An isolated sheet of CrI2 in No. 36 (2-layer) was studied in PBE+D3(BJ), where its cleavage energy equals 0.29 J/m2. Within PBE+D3, an isolated sheet of Sb2S3 in No. 166 (2-layer) is found to have a cleavage energy of 0.33 J/m2. An isolated sheet of CeOS in No. 156 (2-layer) was studied in MACE-MPA-0+D3(BJ) (machine-learned potential), where its cleavage energy equals 0.29 J/m2. Within rVV10, an isolated sheet of AgCdSb3 in No. 107 (2-layer) is found to have a cleavage energy of 0.56 J/m2. Within rev-vdW-DF2, a sheet of Ge2SSe in Pmc21 (4 layers) (remark: doubtful) is found to have a cleavage energy of 0.47 J/m2. An isolated sheet of CdI2-type SnSe2 (3-layer) was studied in PBE+D3(BJ), where its cleavage energy equals 0.37 J/m2. An isolated sheet of GeP in No. 12 (2-layer) was studied in PET-OMat-S+D3(BJ) (machine-learned potential), where its cleavage energy equals 0.45 J/m2. Within PBE+D3(BJ), an isolated sheet of AsSbSe2Te in No. 160 (2-layer) is found to have a cleavage energy of 0.46 J/m2.